First-principles data

reaction MoO2(acac)2* → MoO2(acac)* + acac* on Mo(321) precovered with 9.0 NH per nm², 1.67 nm² cell, acac: acetylacetonate by rev-vdW-DF2 (remark: this method missed its lab check on clean surfaces' barriers; the layer rearranges into a higher form than its reference, and a lower one may exist; the barrier may be far too high, as the path may not begin at the reactant's lowest pose; the surface itself rearranges; the search may have missed a lower arrangement of the layer; only an estimate, as no saddle converged) => activation barrier from the adsorbed reactant 1.30 eV
oxygen vacancy in 5:1:3 amorphous In-Ga-Zn oxide (In:Ga:Zn cation ratio), mean over 4 sites with 3 In + 1 Zn around the O site, Fermi level at the conduction band minimum, against ½O2 by HSE06 (remark: a learned potential made the glass; not checked against measurements) => formation energy (charge +2) 2.53 eV
the aqueous conversion of [La(C2H4NO2)(OH)(H2O)7]⁺ (tricapped trigonal prismatic, singlet, ligand bound by 1 carboxyl O) to [La(C2H4NO2)(OH)(H2O)3]⁺ (octahedral, singlet, ligand bound by 1 amine N and 1 carboxyl O), balanced by liquid water; ligand, in any protonation state: glycinate by LC-ωPBE-D3(BJ)/SMD//B3LYP-D4 with no outer waters (remark: not checked against measurements) => standard Gibbs energy change at 25 °C -26.8 kJ/mol
oxygen vacancy near the a-Al2O3/a-SiO2 interface, 3.2 Å into the amorphous Al2O3 from interface 2, at a site bonded to 3 Al by HSE06 (remark: one site in one model) => net spin moment (charge state +2) 0.00 μB, shortest distance across the vacancy, Al-Al (charge state +2) 3.33 Å
gas-phase reaction between IrH(CO)4 and atomic O yielding Ir(CO)4 and OH by abstraction by r2SCAN-D4//ωB97X-D3(BJ) (remark: the same calculation in ωB97M-V missed its lab check on transition metals' reaction enthalpies; strong spin-orbit coupling is left out) => reaction enthalpy at 298 K -141.9 kJ/mol
4H-CSi, phosphorus dopant on a carbon site next to a magnesium dopant on a silicon site, 4H polytype, charge 0, spin 1/2, on the quasi-cubic site of C and the quasi-cubic site of Si, about Cs symmetry, nucleus: C with 3 Si at 1.85 to 1.88 Å and 1 Mg at 2.13 Å, with the most spin by DD-PBE0 on HSE06 geometries => isotropic ¹³C hyperfine coupling a 41.5 MHz, axial ¹³C hyperfine coupling b (A∥ = a + 2b) 47.5 MHz, net spin on the atom (in its Voronoi cell) 0.496 electrons
CO adsorbed on Al/Ru-terminated RuAl(110) by RPBE//rev-vdW-DF2 (remark: the same calculation in rev-vdW-DF2 missed its lab check on binding energies) => harmonic free energy of adsorption at 10 Pa (200 °C) -0.75 eV, harmonic free energy of adsorption at 10 Pa (300 °C) -0.53 eV, harmonic free energy of adsorption at 10 Pa (400 °C) -0.30 eV
a-In–Ga–Zn–O with cation ratio In:Ga:Zn = 3:1:2, Ga atom (bonded to 4 O; 3.92 Å from the defect) at an O vacancy (charge 0; the missing O was bonded to 3 In; nearest metals In at 1.9 Å, In at 1.9 Å, In at 2.3 Å, Zn at 3.5 Å and Zn at 3.5 Å) by HSE06 on r2SCAN geometries (remark: such values missed their lab check; a learned potential made the glass) => quadrupole coupling C_Q of ⁷¹Ga 10.2 MHz
hydrogen interstitial (H_i) in amorphous In-Ge oxide with In:Ge = 5:1, charge -1, as a hydroxyl whose O is bonded to In at 2.15 Å, In at 2.19 Å, In at 2.28 Å, with the next O 1.62 Å from H by r2SCAN (remark: a learned potential made the glass; this method's wavenumbers just missed their lab check) => harmonic O-H stretch wavenumber 2874 cm-1, O-H bond length 1.006 Å, Bader charge of H 0.62 e
amorphous In-Zn oxide (In:Zn = 1:2), O atom (bonded to 1 In and 3 Zn; 2.98 Å from the defect) at an O vacancy with one H 3.9 Å away (charge -1; as H on metal; the missing O was bonded to 1 In and 3 Zn; the metals nearest to the vacant site are In at 1.7 Å, Zn at 1.8 Å, In at 2.4 Å, In at 2.5 Å and Zn at 3.2 Å) by HSE06 on r2SCAN geometries (remark: such values missed their lab check; a learned potential made the glass; it may ionize in a larger cell; metals trap two of the electrons, and in HSE06 such forms are almost never as stable as charge +1; includes a lasting rearrangement of the glass) => quadrupole coupling C_Q of ¹⁷O -1.51 MHz
W(110) (clean), band of the bend of CH bonded to two C and W (mixed with the C-C stretch of CH bonded to two C and W; the 7th highest in wavenumber of 7 such; 3 modes per cell) at the reacting site after the step aniline → NHPh* + H* (aniline dissociates at a bond to H), 1.1 nm² cell by r2SCAN+rVV10 (remark: such values missed their lab check in r2SCAN+rVV10; the product may have lower forms) => harmonic wavenumber (intensity-weighted mean) 715 cm-1
the reaction SiH2Cl2* → SiH2Cl* + Cl* on Ni-terminated δ-Ni2Si(100) (axes b < a < c) precovered with 22.9 Ni per nm², 1.05 nm² cell by r2SCAN+rVV10//rev-vdW-DF2 (remark: not checked against measurements; may include the slab's own magnetism; an adsorbed state may be short-lived; it may split as it lands) => reaction energy (each species adsorbed separately) -2.38 eV
zircon-type O4SiZr, iron dopant on a silicon site by r2SCAN => distance from the Fe atom to its nearest neighbour, O (charge -1) 1.82 Å, displacement of the Fe atom from the lattice site (charge -1) 0.00 Å, distance from the Fe atom to its nearest neighbour, O (charge -2) 1.87 Å, displacement of the Fe atom from the lattice site (charge -2) 0.00 Å
wurtzite ZnO (P63mc), N on O's site next to interstitial H, net spin 1 μB at charge +3 and 0 μB at charge +2 by DD-r2SCAN (remark: one charge is never the lowest (negative U); the pair isn't bound at some charges; such values missed their lab check) => vertical emission energy if radiative (electron capture at charge +3) 1.20 eV, vertical photoionization energy (hole release from charge +3) 2.15 eV
gas-phase dissociative electron attachment e⁻ + MgCp(iPr) → Mg(iPr) + Cp⁻ by ωB97M-V//ωB97X-D3(BJ) (remark: not checked against measurements) => thermochemical threshold energy at 0 K 1.81 eV
CNTi2 (I4_1/amd), calcium dopant on a titanium site, an ordered alloy by r2SCAN => Bader charge of Ca 1.27 e, magnetic moment of Ca 0 μB, relaxation volume 7.8 Å³, shortest Ca-N distance 2.23 Å, shortest Ca-C distance 2.26 Å